Calculated properties

crystal; symmetry; functional; width of the photon-energy range with hyperbolic dispersion [eV]; mean imaginary part of the interband dielectric function from 800 to 2500 nm
AuSrZn3; I4mm; r²SCAN; 0.00; 37
AlB2Ru5Sc2; P4/mbm; r²SCAN; 0.00; 44
AuCa2Pt4Si3; P-4m2; r²SCAN; 0.00; 33
CaCu2Zn2; I4/mmm; r²SCAN; 0.00; 45
FeMnZn6; P4/mmm; r²SCAN; 0.00; 19
Ag6SnSb; Pmm2; r²SCAN; 0.00; 37
SrYAg2; P4/mmm; r²SCAN; 0.00; 23
Ga8In3; Immm; r²SCAN; 0.00; 71
Ba2Zn6Si3; P-62m; r²SCAN; 0.13; 15
Yb2Pt; Pnma; r²SCAN; 0.00; 37
Bi2Cd; Pnnm; r2SCAN+rVV10; 0.00; 35
Sr6Ag5Ga; Immm; r²SCAN; 0.00; 24
Ag2AlZn9; P4/mmm; r²SCAN; 0.00; 71
ScCuIn; Pmma; r²SCAN; 0.13; 39
Au6HfZr; C2/m; r²SCAN; 0.00; 33
Y2Ag3; Fdd2; r²SCAN; 0.00; 48
Sc3Ag2; I4/mmm; r²SCAN; 0.00; 29
AgIn3Sn; Fmmm; r²SCAN; 0.00; 89
Ag3SnSr; Cm; r²SCAN; 0.00; 25
Ag2La2Sn; P4/mbm; r²SCAN; 0.00; 34
Ga4SnZn4; C2/m; r²SCAN; 0.00; 68
Hf10NiSb4Sn; I422; r²SCAN; 0.00; 40
AsGeTe2; Pmmm; r2SCAN+rVV10; 0.00; 72
CaGa6; P4/mmm; r²SCAN; 0.00; 24
Ca4CuGa3; Pmm2; r²SCAN; 0.00; 29
BaCuTe2S4; I-42m; r²SCAN; 0.00; 22
Zr3Ag; Imm2; r²SCAN; 0.00; 54
La2NiPtSi4; Amm2; r²SCAN; 0.00; 35
Al7Au4La3; C2/m; r²SCAN; 0.00; 46
MoNb; Cmmm; r²SCAN; 0.00; 36
Ge5Pd3Y2; Ibam; r²SCAN; 0.00; 41
TiTaMn; Imma; r²SCAN; 0.00; 42